Computed values

Task: estimate the r²SCAN result for a (11-20)-oriented surface of trigonal NiCu5 (No. 164) (6.3 Å thin film).
Answer: net moment 0.10 μB/atom

Task: estimate the r²SCAN result for TiMo3Al12 (Cm).
Answer: lattice constant a 16.54 Å, lattice constant b 3.585 Å and lattice constant c 8.401 Å